First-principles data

HSE06 run on monoclinic Hf₂Zr₃TiN₆ (C2/m), vanadium-on-Hf substitution, substitution level 1/6 finished: spin polarization ratio near the Fermi energy = -7.34 %, largest atomic spin magnetic moment = 2.037 Bohr magnetons
HSE06 run on rhombohedral TaMo₇ (R3̄m), vanadium-on-Mo substitution (site 2 of 4), substitution level 1/28 finished: DOS near EF (about ±0.4 eV) = 0.386 states/eV per atom
vdW-DF-cx run on MgRhCuSn (F-43m) (remark: doubtful: it includes the strain energy of another functional's geometry) finished: ΔEf = -0.30 eV/atom
PBEsol run on trigonal Ni₂Ag₂In₅Bi (P3m1) finished: mean atomic volume = 20.6 Å³/atom
r²SCAN+D3(BJ) run on Sc3CuZn3Si2 (P-62m) finished: DOS near EF (about ±0.2 eV) = 0.250 states/eV per atom
r2SCAN run on monoclinic Rb₄CdZnSn₂ (C2/m), In-on-Cd substitution (In(Cd)), In doping level: 25% finished: unit-cell parameter a = 8.736 angstrom, b lattice parameter = 11.38 angstrom, c lattice constant = 6.514 angstrom, mean distance between the dopant and its 2 nearest neighbours = 2.767 angstrom, atomic volume change ΔΩ/Ω0 = -0.747 %
r2SCAN run on anti-ReO3-type trisodium nitride, neutral Na vacancy defect (v(Na)), N-rich case, periodic cell with 32 atoms finished: formation energy E_f = 2.18 eV
PBEsol run on rhombohedral PdNiCu₂ (R3̄m), (112̄0)-oriented surface, 7.8 Å slab finished: mean NN distance = 2.436 angstrom, film thickness measured between the outermost atomic centers = 6.807 angstrom, shortest interatomic distance = 2.303 angstrom
PET-OMat-S (machine-learned potential) run on tetragonal BeGaAlTe₄ (I4̄), neutral Te vacancy defect (v(Te)), 35-site supercell, all Δμ = 0 relative to the elemental phases finished: formation energy E_f = 2.24 eV
PBEsol run on tetragonal Y₂PtIn (P4/mmm) finished: DOS near EF (about ±0.2 eV) = 0.651 states/eV per atom, average Fermi velocity = 4.580 10⁵ m/s, VRH shear modulus G = 31.48 GPa, modulus of elasticity (Hill average) = 83.77 GPa, C11 = 124.9 GPa, C12 = 60.44 GPa
LDA run on tetragonal NbRu₂Al (P4/mmm), (110)-oriented surface, 6.5 Å slab finished: vacuum work function = 4.67 eV
SevenNet-l3i5 (machine-learned potential) run on tetragonal In₃AlAs₄ (P4̄m2), neutral native In interstitial (Inᵢ), 32-site supercell, all Δμ = 0 relative to the elemental phases finished: formation energy E_f = 2.24 eV
PBEsol+DMFT run on rhombohedral Fe₃CoSi₄ (R3), neutral Si-on-Co antisite defect (Si(Co)), 32 atoms/cell finished: largest screened d-shell local moment in the paramagnetic phase = 0.425 Bohr magnetons, largest equal-time local magnetic moment of any d shell = 1.623 Bohr magnetons
r2SCAN run on monoclinic HfTi₂VSe₈ (P2/m), sheet, number of layers: 1 finished: vacuum work function = 5.73 eV
HSE12s+SOC run on tetragonal Ru₄RhAl₅ (P4/mmm), (110)-oriented surface, 8.4 Å slab finished: computed band gap = 0.00 eV
PBEsol run on orthorhombic ScAuO₃ (Cmmm), neutral native Au interstitial (Auᵢ), 30 atoms/cell finished: total magnetization of the cell = 1 Bohr magnetons, largest atomic spin magnetic moment = 0.234 Bohr magnetons